First-principles data

We ran HSE12s on Nb2Pd in Fmmm and found that its atomic volume is 17 Å³ per atom. When BaSrAgAuO4 in P-1 is calculated with GGA-PBEsol (remark: doubtful), the mean high-frequency relative permittivity is 8.189 and the n∞ (orientational average) is 2.862.